Calculated properties

- gaseous Al(OAc)3, name: tris(acetato)aluminium: B2GP-PLYP-D3(BJ)//ωB97X-D3(BJ) (remark: not checked against measurements) adiabatic ionization potential with rearrangement of the cation 9.67 eV
- gaseous B(NH2)3, name: triaminoborane: ωB97M-V//ωB97X-D3(BJ) (remark: not checked against measurements) IE_ad 8.98 eV